formula & space group & method & result \\
\hline
ZnAg2O2 & P41212 & the study of doping limits (r2SCAN, against HSE06's band edges) & p-type Fermi-level pinning energy above the valence-band maximum -0.68 eV; n-type pinning energy below the CBM 0.02 eV; lower of the two doping limits, each measured into the gap from its band edge -0.68 eV \\
LuDyCs2Se2S2 & Pm & the study of doping limits (r2SCAN+rVV10, against HSE06's band edges) & p-type Fermi-level pinning energy above the valence-band maximum -0.30 eV; n-type pinning energy below the CBM -0.71 eV; max(n-type doping limit below CBM, p-type doping limit above VBM) -0.30 eV \\
Na4P2Se6 & C2/m & the study of doping limits (r2SCAN+rVV10, against HSE06's band edges) & p-type Fermi-level pinning energy above the valence-band maximum 0.59 eV; n-type pinning energy below the CBM 0.63 eV; lower of the two doping limits, each measured into the gap from its band edge 0.59 eV \\
KBa3MgTa3N8 & P21/c & the study of doping limits (r2SCAN, against HSE06's band edges) & p-type Fermi-level pinning energy above the valence-band maximum 1.67 eV; n-type pinning energy below the CBM 0.97 eV; lower of the two doping limits, each measured into the gap from its band edge 0.97 eV \\
In2C3N6 & R-3c & the study of doping limits (r2SCAN, against HSE06's band edges) & p-type Fermi-level pinning energy above the valence-band maximum 1.36 eV; n-type pinning energy below the CBM -0.35 eV \\
zinc-blende CdTe & F-43m & the study of doping limits (r2SCAN, against HSE06's band edges) & p-type Fermi-level pinning energy above the valence-band maximum -0.24 eV; n-type pinning energy below the CBM -0.43 eV \\
Al2ScAsTe3 & P3m1 & the study of doping limits (r2SCAN+rVV10, against HSE06's band edges) & p-type Fermi-level pinning energy above the valence-band maximum -0.62 eV; n-type pinning energy below the CBM 0.50 eV \\
ordered In0.5Ga0.5Te & Pbca & the study of doping limits (r2SCAN+rVV10, against HSE06's band edges) & p-type Fermi-level pinning energy above the valence-band maximum -0.87 eV; n-type pinning energy below the CBM -0.13 eV \\